Computed values

compound, symmetry, theory, result
Y2Bi, I4/mmm, r2SCAN+rVV10, number of 4d electrons per yttrium atom in filled states 2.1; centroid of the occupied Y 4d PDOS (EF = 0) -1.69 eV; number of 6s electrons per bismuth atom in filled states 1.6; centroid of the occupied Bi 6s PDOS (EF = 0) -11.51 eV; number of 6p electrons per bismuth atom in filled states 3.8; centroid of the occupied Bi 6p PDOS (EF = 0) -3.14 eV
YSc3O6, P21/m, r2SCAN, number of 4d electrons per yttrium atom in filled states 1.2; band center ε_4d − E_VBM of occupied Y states -2.61 eV; number of 3d electrons per scandium atom in filled states 1.2; band center ε_3d − E_VBM of occupied Sc states -2.72 eV; number of 2p electrons per oxygen atom in filled states 5.0; band center ε_2p − E_VBM of occupied O states -2.18 eV
MoPd3, Pmmn, r2SCAN, number of 4d electrons per molybdenum atom in filled states 5.1; centroid of the occupied Mo 4d PDOS (EF = 0) -2.83 eV; number of 4d electrons per palladium atom in filled states 9.2; centroid of the occupied Pd 4d PDOS (EF = 0) -3.55 eV
C15H13BrN2O, P21, r2SCAN+rVV10, number of 2p electrons per carbon atom in filled states 2.8; band center ε_2p − E_VBM of occupied C states -4.59 eV; number of 1s electrons per hydrogen atom in filled states 0.7; band center ε_1s − E_VBM of occupied H states -5.74 eV; number of 2p electrons per oxygen atom in filled states 4.7; band center ε_2p − E_VBM of occupied O states -2.77 eV
Pd4Bi3, I4/mmm, r2SCAN, number of 4d electrons per palladium atom in filled states 9.4; centroid of the occupied Pd 4d PDOS (EF = 0) -2.72 eV; number of 6s electrons per bismuth atom in filled states 1.8; centroid of the occupied Bi 6s PDOS (EF = 0) -10.78 eV; number of 6p electrons per bismuth atom in filled states 3.0; centroid of the occupied Bi 6p PDOS (EF = 0) -3.68 eV
La2Te4O11, C2/c, r2SCAN, number of 5p electrons per tellurium atom in filled states 1.9; band center ε_5p − E_VBM of occupied Te states -4.06 eV; number of 2p electrons per oxygen atom in filled states 4.9; band center ε_2p − E_VBM of occupied O states -2.36 eV
BaAuZn2Al, I4mm, r2SCAN, number of 5p electrons per barium atom in filled states 6.0; centroid of the occupied Ba 5p PDOS (EF = 0) -13.54 eV; number of 5d electrons per gold atom in filled states 9.8; centroid of the occupied Au 5d PDOS (EF = 0) -4.78 eV; number of 3d electrons per zinc atom in filled states 10; centroid of the occupied Zn 3d PDOS (EF = 0) -7.42 eV
ZrTi2Ni2Pd2As4, Pm, r2SCAN, number of 4d electrons per zirconium atom in filled states 3.1; centroid of the occupied Zr 4d PDOS (EF = 0) -3.03 eV; number of 3d electrons per titanium atom in filled states 2.9; centroid of the occupied Ti 3d PDOS (EF = 0) -2.30 eV; number of 3d electrons per nickel atom in filled states 8.9; centroid of the occupied Ni 3d PDOS (EF = 0) -2.23 eV
Bi2MnFeO6, P1, r2SCAN+U, number of 6s electrons per bismuth atom in filled states 1.8; band center ε_6s − E_VBM of occupied Bi states -8.87 eV; number of 6p electrons per bismuth atom in filled states 1.3; band center ε_6p − E_VBM of occupied Bi states -4.09 eV; number of 3d electrons per manganese atom in filled states 4.9; band center ε_3d − E_VBM of occupied Mn states -3.61 eV
Ca3Nb4O12F2, R-3m, r2SCAN, number of 4d electrons per niobium atom in filled states 2.5; band center ε_4d − E_VBM of occupied Nb states -3.77 eV; number of 2p electrons per oxygen atom in filled states 4.9; band center ε_2p − E_VBM of occupied O states -2.30 eV; number of 2p electrons per fluorine atom in filled states 5.8; band center ε_2p − E_VBM of occupied F states -3.74 eV
Ti3NbIn2, P4/mmm, r2SCAN, number of 5p electrons per indium atom in filled states 2.4; centroid of the occupied In 5p PDOS (EF = 0) -2.77 eV
Ni3Pt, Pmmm, r2SCAN, number of 3d electrons per nickel atom in filled states 8.8; centroid of the occupied Ni 3d PDOS (EF = 0) -2.24 eV; number of 5d electrons per platinum atom in filled states 9.0; centroid of the occupied Pt 5d PDOS (EF = 0) -3.98 eV
CaIn2Sn6, C2/m, r2SCAN, number of 5s electrons per indium atom in filled states 1.4; centroid of the occupied In 5s PDOS (EF = 0) -4.79 eV; number of 5p electrons per indium atom in filled states 1.8; centroid of the occupied In 5p PDOS (EF = 0) -3.55 eV; number of 5s electrons per tin atom in filled states 1.6; centroid of the occupied Sn 5s PDOS (EF = 0) -6.79 eV
SrCuGaSi2, I-4m2, r2SCAN, number of 3d electrons per copper atom in filled states 9.7; centroid of the occupied Cu 3d PDOS (EF = 0) -3.53 eV; number of 4s electrons per gallium atom in filled states 1.1; centroid of the occupied Ga 4s PDOS (EF = 0) -7.47 eV; number of 4p electrons per gallium atom in filled states 2.3; centroid of the occupied Ga 4p PDOS (EF = 0) -4.65 eV
K4Fe3F12, C2/m, r2SCAN+U, number of 3p electrons per potassium atom in filled states 6.0; band center ε_3p − E_VBM of occupied K states -12.48 eV; number of 3d electrons per iron atom in filled states 5.7; band center ε_3d − E_VBM of occupied Fe states -5.92 eV; number of 2p electrons per fluorine atom in filled states 5.7; band center ε_2p − E_VBM of occupied F states -4.55 eV
RaAl(BO3)F2, P-62c, r2SCAN, number of 3p electrons per aluminum atom in filled states 0.6; band center ε_3p − E_VBM of occupied Al states -4.09 eV; number of 2p electrons per boron atom in filled states 1.1; band center ε_2p − E_VBM of occupied B states -3.72 eV; number of 2p electrons per oxygen atom in filled states 5.1; band center ε_2p − E_VBM of occupied O states -2.10 eV
C8H8N18O8, P-1, r2SCAN+rVV10, number of 2p electrons per carbon atom in filled states 1.9; band center ε_2p − E_VBM of occupied C states -6.00 eV; number of 1s electrons per hydrogen atom in filled states 0.5; band center ε_1s − E_VBM of occupied H states -8.32 eV; number of 2p electrons per oxygen atom in filled states 4.3; band center ε_2p − E_VBM of occupied O states -3.95 eV
Nb3S4, C2/m, r2SCAN, number of 4d electrons per niobium atom in filled states 4.1; centroid of the occupied Nb 4d PDOS (EF = 0) -3.03 eV; number of 3p electrons per sulfur atom in filled states 4.5; centroid of the occupied S 3p PDOS (EF = 0) -4.48 eV
WMoCo2P4, P-6m2, r2SCAN, number of 5d electrons per tungsten atom in filled states 5.2; centroid of the occupied W 5d PDOS (EF = 0) -3.60 eV; number of 4d electrons per molybdenum atom in filled states 5.5; centroid of the occupied Mo 4d PDOS (EF = 0) -3.30 eV; number of 3d electrons per cobalt atom in filled states 8.0; centroid of the occupied Co 3d PDOS (EF = 0) -2.32 eV
La3Ti4O12, Amm2, r2SCAN+U, number of 2p electrons per oxygen atom in filled states 4.9; centroid of the occupied O 2p PDOS (EF = 0) -5.29 eV
Ba2GeBiAs, P21/m, r2SCAN+rVV10, number of 5p electrons per barium atom in filled states 6.0; centroid of the occupied Ba 5p PDOS (EF = 0) -13.81 eV; number of 4s electrons per germanium atom in filled states 1.6; centroid of the occupied Ge 4s PDOS (EF = 0) -8.40 eV; number of 4p electrons per germanium atom in filled states 2.9; number of 6s electrons per bismuth atom in filled states 1.8
MgNi2Ga2, P-3m1, r2SCAN, number of 3d electrons per nickel atom in filled states 9.0; centroid of the occupied Ni 3d PDOS (EF = 0) -1.79 eV; number of 4s electrons per gallium atom in filled states 1.2; centroid of the occupied Ga 4s PDOS (EF = 0) -6.71 eV; number of 4p electrons per gallium atom in filled states 2.5; centroid of the occupied Ga 4p PDOS (EF = 0) -3.32 eV
Ba3In2Ge4, C2/m, r2SCAN, number of 5p electrons per barium atom in filled states 5.9; centroid of the occupied Ba 5p PDOS (EF = 0) -13.90 eV; number of 5s electrons per indium atom in filled states 1.3; centroid of the occupied In 5s PDOS (EF = 0) -5.77 eV; number of 5p electrons per indium atom in filled states 2.4; centroid of the occupied In 5p PDOS (EF = 0) -2.76 eV
BaY2Si3O10, P21/m, r2SCAN, number of 5p electrons per barium atom in filled states 5.9; band center ε_5p − E_VBM of occupied Ba states -10.32 eV; number of 4d electrons per yttrium atom in filled states 1.1; band center ε_4d − E_VBM of occupied Y states -2.76 eV; number of 3p electrons per silicon atom in filled states 0.9; band center ε_3p − E_VBM of occupied Si states -3.96 eV